DFT results

NaBiS2 [Fdd2, no. 43], (010) face, 8.7 Å film by DFT (PBEsol) → surface energy σ 0.32 J m⁻²
MgPb [Pmma, no. 51], (001) face, 10.7 Å film by DFT (PBEsol) → surface energy σ 0.44 J m⁻²
marcasite FeTe2 [Pnnm, no. 58], (010) face, 18.5 Å film by DFT (PBE) (remark: doubtful: it includes the strain energy of another functional's geometry) → surface energy σ 0.88 J m⁻²
MoB-type WB, (110) face, 5.5 Å film by vdW-DF (remark: doubtful: it includes the strain energy of another functional's geometry) → surface energy σ 2.29 J m⁻²